Computed values

bare alpha-Al2O3 (0001), surface Al atom (bonded to 3 O, and to O of the adsorbate; 0.4 Å above the adsorbate-free surface's top heavy atom) beside reacted CF3COOH (split into C2F3O2 (on Al) and H (on O)), adsorbate coverage of 0.73 per nm² by HSE06 ΔSCF on r²SCAN+rVV10 geometries (remark: its lab check passed, but had no case like this; other products may be lower) -> Al 2p3/2 chemical shift referenced to the substrate's own Al 2p3/2 line -0.13 eV